Cd$_{4}$Hg$_{2}$SeTe$_{5}$ in P3m1, point defect P$_{\mathrm{Te}}$ (site 5 of 5), 1 out of 15 | TM (remark: doubtful: it includes the strain energy of another functional's geometry) | substitution energy E$_{sub}$: 1.1 eV
La2Ni2GeAs in P-6m2, Si substituting for Ge, 1 in 4 | r2SCAN+rVV10 (remark: doubtful: it includes the strain energy of another functional's geometry) | substitution energy E$_{sub}$: 0.1 eV
purple gold (AuAl$_{2}$), point defect Si$_{\mathrm{Al}}$, 1 out of 16 | LDA (remark: doubtful: it includes the strain energy of another functional's geometry) | substitution energy E$_{sub}$: 0.8 eV
orthorhombic CaGe$_{2}$O$_{5}$, point defect Nb$_{\mathrm{Ge}}$ (6-fold site), 1 out of 8 | SCAN+rVV10 (remark: doubtful: it includes the strain energy of another functional's geometry) | substitution energy E$_{sub}$: -2.1 eV
PtCoO$_{2}$ delafossite, point defect F$_{\mathrm{O}}$, 1 out of 14 | PBEsol | substitution energy E$_{sub}$: 1.2 eV
kesterite Cu2ZnSnSe4 in I-4, Y substituting for Sn, 1 in 4 | r²SCAN | substitution energy E$_{sub}$: -2.9 eV
CdSnPAs in P1, point defect Se$_{\mathrm{P}}$, 1 out of 10 | r²SCAN (remark: doubtful) | substitution energy E$_{sub}$: 0.0 eV
Sc2PbHfO6 in R3, Mg substituting for Sc (site 2 of 2), 1 in 8 | TM (remark: doubtful: it includes the strain energy of another functional's geometry) | substitution energy E$_{sub}$: 3.7 eV